| Compound | Case | Theory | Remark | Result |
|---|---|---|---|---|
| sulfur substituted for silicon at the (011) twin boundary in C54-structured TiSi₂ | solute coverage of one atom per 1.13 nm², a < b < c setting | GGA-PBEsol | not checked against measurements | solute segregation energy to the energetically preferred site from a substitutional site in bulk TiSi₂ (negative if bound) 0.07 eV |
| S substituting for Ti at the coincidence interface of C54 TiSi2(001) with Ti-terminated TiN(111) | substituting on the most open Ti site, one solute atom per 1.38 nm², matched at 7:19 surface cells, rotated by 4.2°, TiN strained by -3.1% and -3.6%, with a the shortest axis and c the longest | r²SCAN | not checked against measurements; an idealized interface, with no sites tried inside the TiN; may not be fully relaxed; the host has moments that may be an artifact; the interface was relaxed in a higher electronic state | solute segregation energy, referenced to a substitutional site in bulk TiSi₂ (negative values favour segregation) -3.37 eV |
| S_Si at the coherent C54-TiSi₂(001)/O-terminated SiO₂(0001) (α-quartz) interface | substituting for Si 1.3 Å from the interface plane, one solute atom per 0.59 nm², matched at 1:1 surface cells, rotated by 0.1°, SiO2 strained by -2.9% and -3.4%, with a the shortest axis and c the longest | r²SCAN | not checked against measurements; an idealized interface, with no sites tried inside the SiO2 | solute segregation energy, referenced to a substitutional site in bulk TiSi₂ (negative values favour segregation) -0.36 eV |
| Si substituting for Ti at the coincidence interface of C54 TiSi2(001) with Si-terminated 3C-SiC(111) | 1 antisite per 0.59 nm², 3:7 surface-cell coincidence, twist 10.7°, SiC strain 1.6% and 1%, axes set so that a < b < c | RPBE | not checked against measurements; an idealized interface, with no sites tried inside the SiC; the antisite atom relaxes over 1 Å off that site | solute segregation energy to the energetically preferred site from a substitutional site in bulk TiSi₂ (negative if bound) -2.31 eV |
| Cl substituting for Ti at the coincidence interface of C54 TiSi2(001) with Ru(0001) | substituting on the most compressed Ti site, one solute atom per 0.79 nm², matched at 1:3 surface cells, rotated by 29.9°, Ru strained by 2% and 1.4%, with a the shortest axis and c the longest | r²SCAN | not checked against measurements; an idealized interface, with no sites tried inside the Ru | solute segregation energy, referenced to a substitutional site in bulk TiSi₂ (negative values favour segregation) -1.05 eV |
| Ti substituting for Si at the coincidence interface of C54 TiSi2(001) with Ta-terminated WC-type TaN(0001) | one antisite atom per 1.38 nm², matched at 7:19 surface cells, rotated by 4.2°, TaN strained by -1.2% and -1.8%, with a the shortest axis and c the longest | RPBE | not checked against measurements; an idealized interface, with no sites tried inside the TaN; the antisite atom relaxes over 1 Å off that site | solute segregation energy to the energetically preferred site from a substitutional site in bulk TiSi₂ (negative if bound) -0.91 eV |
| S substituting for Si at the coincidence interface of C54 TiSi2(001) with two sheets of graphene | one solute atom per 0.59 nm², matched at 1:4 surface cells, rotated by 0.1°, graphene strained by -2.8% and -3.4%, with a the shortest axis and c the longest | rev-vdW-DF2 | not checked against measurements; an idealized interface, with no sites tried inside the graphene | solute segregation energy to the energetically preferred site from a substitutional site in bulk TiSi₂ (negative if bound) -1.42 eV |
| S substituting for Ti at the coincidence interface of C54 TiSi2(001) with bcc Ta(110) | substituting for Ti 0.3 Å from the interface plane, one solute atom per 1.18 nm², matched at 6:15 surface cells, rotated by 10.7°, Ta strained by 1.6% and 0.2%, with a the shortest axis and c the longest | r²SCAN | not checked against measurements; an idealized interface, with no sites tried inside the Ta | solute segregation energy, referenced to a substitutional site in bulk TiSi₂ (negative values favour segregation) -1.99 eV |